Computed values

a-SiO$_{2}$ (4.1 OH/nm²), reaction O-H* + MoCl5 → O-MoCl4* + HCl at a full inhibitor layer of 1,3-diisopropylimidazol-2-ylidene (bound by IiPr + H* → C9H17N2*; 0.7 per nm²), 10 Pa gas pressure, 1.45 nm² cell by transition-state theory on rev-vdW-DF2//r²SCAN+rVV10 (remark: not checked against measurements; one patch of a glass that a learned potential made; the slab has a lower form; with estimated vibrations) => activation energy from the local Arrhenius slope for gaseous product desorption at 400 °C 0.44 eV, base-10 logarithm of the product desorption rate constant in s⁻¹ at 400 °C 11.0
C in Fd-3m, Cu on C's site, charge -2, spin 1/2, about Cs symmetry, nucleus: C with 4 C at 1.53 to 1.55 Å, 3.87 Å from the atom with the most spin, mean of 2 alike by hybrid DFT (HSE06) => ¹³C hyperfine tensor eigenvalue with the smallest absolute value 13.8 MHz, A(¹³C) principal value (second largest in magnitude) 14.0 MHz, largest-magnitude principal value of the ¹³C hyperfine tensor 18.7 MHz, core contribution to A$_{iso}$(¹³C) -1.24 MHz